Calculated properties

## Ti3IrSi4 (Pm), +1.6% biaxial strain in the (001) plane
PET-OMat-S (machine-learned potential) results
strain-induced change in total energy: 5.118 meV per atom
direction-averaged in-plane stress σ_ip (positive for tension): 3.516 GPa

## Ta2NbN3 (#8), -1% (001) biaxial strain
SevenNet-0 (machine-learned potential) results
strain-induced change in total energy: 3.653 meV per atom
direction-averaged in-plane stress σ_ip (positive for tension): -5.429 GPa

## MgSnTa2O8 (#38), +1% (010) biaxial strain
AM05 results
strain-induced change in total energy: 1.229 meV per atom
direction-averaged in-plane stress σ_ip (positive for tension): 1.544 GPa

## ZrPtS2Se2 (#12), +1% biaxial (100) strain at constant perpendicular cell length
LDA results
strain-induced change in total energy: 1.913 meV per atom
direction-averaged in-plane stress σ_ip (positive for tension): 1.474 GPa